CuCa2Sr [P4mm] by r²SCAN → resistivity times mean free path, ρλ (in the basal plane) 19.61 10⁻¹⁶ Ω m², resistivity times mean free path, ρλ (along c) 19.25 10⁻¹⁶ Ω m²
PtAgNaBr6 [P312] by SevenNet-0 (machine-learned potential) (remark: without LO-TO splitting) → highest zone-center phonon 203 cm⁻¹
wurtzite aluminum monophosphide [P63mc], +1.6% biaxial strain in the (0001) plane by r2SCAN50 → calculated band gap 4.78 eV; vs experiment: unstrained AlP (phase not stated): band gap = 2.45 eV (approximate)
Zn2STe [P3m1], -1.2% biaxial strain in the (11-20) plane by HSE06 → lattice constant a 4.068 Å, lattice constant c 19.86 Å, density 5.027 g/cm³, mean distance to the nearest neighbour 2.426 Å, shortest distance from S to its first shell of neighbours 2.322 Å, longest distance from S to its first shell of neighbours 2.455 Å